Q: What does r2SCAN meta-GGA give for an In atom (neighbours O at 2.09, 2.10, 2.14, 2.23, 2.26 and 2.51 Å; nearest metal Ga at 2.99 Å; 2.77 Å from the defect) at interstitial H (charge +1; as a hydroxyl; nearest metals Ga at 2.3 Å, Zn at 2.5 Å, Zn at 2.7 Å, In at 2.8 Å and In at 3.5 Å) in a-InGaZnO4 obtained at a quenching rate of 270 K ps⁻¹ (remark: such values missed their lab check, which had only other elements; a learned potential made the glass; includes a lasting rearrangement of the glass)?
A: The ¹¹⁵In NQCC (C_Q) is 288 MHz and the EFG tensor asymmetry is 0.24.